Calculated properties

Experiment gives ZrO2 (fluorite, Fm-3m) a zone-centre LO phonon of 680 cm⁻¹.
Task: estimate the r²SCAN result for ZrO2 (P4/n, tetragonal) (remark: has imaginary modes).
Answer: most imaginary phonon frequency -39 cm-1, highest phonon frequency 764 cm-1 and highest longitudinal phonon frequency at gamma 764 cm-1